When O-vacancy defect near the interface of an amorphous La2O3 film on amorphous SiO2 (at a depth of 5.8 Å in amorphous La2O3 from interface 2, 3-fold coordinated by La) is calculated with TASK (remark: one site in one model; a lower structure may be missing; the same calculation in HSE06 missed its lab check), the defect level (+2/+1) above E_V of a-La2O3 is 3.54 eV.